First-principles data

PBEsol on r2SCAN geometries predicts that a Cr$_\text{Co}$ center in Co1 Si2 (Fm$\bar{3}$m, #225) (rich limits set by the pure elements or spontaneous vacancies, ignoring other compounds) (remark: not checked against measurements) has a Cr impurity formation energy in the Co-rich limit, referenced to bulk Cr of 2.65 eV and a Cr impurity formation energy in the Si-rich limit, referenced to bulk Cr of 0.91 eV. DFT-r2SCAN predicts that a Cd$_\text{W}$ center in Si2 W1 (I4/mmm, #139) (remark: not checked against measurements; may not be converged with the cell's size) has a defect formation energy of dissolved Cd, chemical potentials fixed by bulk Cd and bulk W of 5.07 eV. PBEsol on r2SCAN geometries predicts that a Na$_\text{Mo}$ center in C1 Mo2 (Pbcn, #60) (remark: not checked against measurements) has a defect formation energy of dissolved Na, chemical potentials fixed by bulk Na and bulk Mo of 2.85 eV. RPBE on rescaled r2SCAN geometries predicts that an I$_\text{i}$ center in N1 Ti2 (P4$_{2}$/mnm, #136) (most stable site, I next to 8 Ti and 3 N, host Ti/N displaced off the lattice sites, I taken from HI with release of H2) (remark: not checked against measurements; the lowest interstitial has a host atom off its site, which may take a high barrier to reach; in the undisturbed crystal it would dissolve less, bind to vacancies more strongly and perhaps move faster; the small cell strains the interstitial, raising its energy) has a solution energy without ZPE correction of 7.00 eV and a ZPE-corrected solution energy (ZPE from r2SCAN) of 7.03 eV. PBEsol on r2SCAN geometries predicts that an extra Rh atom in amorphous Al2SiO5 (charge 0, mean over cells' lowest sites) (remark: not checked against measurements; a learned potential made the glass) has an incorporation energy with respect to bulk Rh of 3.39 eV and a solution energy relative to a free Rh atom of -3.28 eV. DFT-r2SCAN gives an Ir$_\text{i}$ center in Si2 Zr1 (Cmcm, #63) (remark: not checked against measurements) an E$_{sol}$(Ir) vs. bulk Ir of -1.25 eV. PBEsol on r2SCAN geometries gives interstitial Mo in amorphous Sc$_{2}$O$_{3}$ (charge +2, Fermi level at mid-gap, mean over cells' lowest sites) (remark: not checked against measurements; a learned potential made the glass; charge or spin leaves the guest in some cells; this method may prefer other sites) an incorporation energy with respect to bulk Mo of 1.26 eV and a solution energy relative to a free Mo atom of -5.86 eV. PBEsol on r2SCAN geometries predicts that a Sc$_\text{Si}$ center in Si2 Ti1 (Cmcm, #63) (the lowest of the inequivalent sites, rich limits set by the pure elements or spontaneous vacancies, ignoring other compounds) (remark: not checked against measurements) has a Sc impurity formation energy in the Ti-rich limit, referenced to bulk Sc of -0.19 eV and a Sc impurity formation energy in the Si-rich limit, referenced to bulk Sc of 0.82 eV. PBEsol on r2SCAN geometries gives a Ga$_\text{Ni}$ center in Al3 Ni2 (P$\bar{3}$m1, #164) (remark: not checked against measurements) a defect formation energy of dissolved Ga, chemical potentials fixed by bulk Ga and bulk Ni of 1.55 eV. optB86b-vdW on r2SCAN geometries predicts that vanadium substituting for zirconium in N1 Zr1 (Fm$\bar{3}$m, #225) (remark: not checked against measurements) has a defect formation energy of dissolved V, chemical potentials fixed by bulk V and bulk Zr of 2.13 eV. DFT-r2SCAN gives interstitial Ni in HfC (Fm-3m) (remark: not checked against measurements) an E$_{sol}$(Ni) vs. bulk Ni of 4.96 eV. RPBE on rescaled r2SCAN geometries predicts that a S$_\text{i}$ center in Mo3 Si1 (Pm$\bar{3}$n, #223) (most stable site, S taken from H2S with release of H2) (remark: not checked against measurements) has a solution energy without ZPE correction of 5.71 eV and a ZPE-corrected solution energy (ZPE from r2SCAN) of 5.66 eV. DFT-r2SCAN predicts that interstitial Mo in amorphous Y$_{2}$Si$_{2}$O$_{7}$ (charge +3, Fermi level at mid-gap, mean over cells' lowest sites) (remark: not checked against measurements; a learned potential made the glass) has an incorporation energy with respect to bulk Mo of 2.44 eV and a solution energy relative to a free Mo atom of -3.18 eV. DFT-r2SCAN predicts that a Cr$_\text{i}$ center in Ni1 Si2 (Fm$\bar{3}$m, #225) (remark: not checked against measurements) has an E$_{sol}$(Cr) vs. bulk Cr of 0.30 eV. r2SCAN on r2SCAN+rVV10 geometries predicts that one CO2 molecule in glassy GeSe$_{2}$ (at one cell's lowest site, centred 3.14 Å from the nearest atom of the undisturbed glass, closest contact C to Se 3.28 Å) (remark: not checked against measurements; a learned potential made the glass) has a ΔE$_{sol}$ (free gas → dissolved state, negative if exothermic) of -0.13 eV. r2SCAN on r2SCAN+rVV10 geometries predicts that one Kr atom in glassy LaAlO$_{3}$ (at one cell's lowest site, centred 2.18 Å from the nearest atom of the undisturbed glass, closest contact Kr to O 2.83 Å) (remark: not checked against measurements; a learned potential made the glass; bonds of the glass change; the energy may include a settling of the glass) has a ΔE$_{sol}$ (free gas → dissolved state, negative if exothermic) of 1.98 eV.